{"compound": "monoanion [Mn(HO2)3(H2O)3]⁻ in water solution", "system": "distorted octahedral, sextet, ligand bound by 2 O and 1 OH, protonated at O ×2 and coordinated O; ligand, in any protonation state: peroxide", "method": "ωB97M-V/SMD//B3LYP-D4 with no outer waters", "lowest Wiberg bond order from Mn to the ligand's O": 0.26, "highest Wiberg bond order from Mn to the ligand's O": 0.27, "Wiberg bond order from Mn to the ligand's OH": 0.10, "lowest Mn–OH2 Wiberg bond index": 0.12, "largest Mn–O(water) Wiberg bond index": 0.14}